Computed values

| compound | space group | system | method | remark | result |
|---|---|---|---|---|---|
| tetragonal Ge1 O6 Ti2 | P4$_2$/mnm | (001)-oriented surface, 8.8 Å film | r2SCAN | - | surface energy 1.92 J/m2 |
| In2MnZr2S6 | C2/m | - | SCAN+rVV10 | not the ground state | largest spin moment on one atom 4.377 μB |
| orthorhombic Ag2 Co7 Cu1 | Amm2 | - | PBEsol | - | volume 11.9 Å³/atom |
| tetragonal Ru2 Ti3 W1 | P4/mmm | (110)-oriented surface, 4.3 Å film | HSE06 | - | work function 4.10 eV |
| Pb1 Se1 Te1 Zn1 | - | substitutional In impurity at the Pb site (InPb) in a sheet, 1 in 9 | r2SCAN | doubtful | ionization potential 5.60 eV |
| monoclinic Mg1 Sc1 Zn3 | P2$_1$/m | - | optPBE-vdW | - | density of states within about 0.4 eV of the Fermi level 0.530 states/eV per atom |
| monoclinic C3 Nb2 Zr2 | C2/m | - | PBEsol | - | bulk modulus 211 GPa |
| Zn4CdS4Se | I-4 | - | PBEsol | - | energy of mixing from Cd5S4Se and Zn5S4Se in the I-4 structure 4.177 meV/atom; hole mass (harmonic mean over directions) 0.314 m_e |